First-principles data

- Ge3O2Se4 in P1: SCAN (remark: doubtful: it includes the strain energy of another functional's geometry) enthalpy of mixing ΔH_mix from the P3121 end members GeO2 and GeSe2 82.45 meV per atom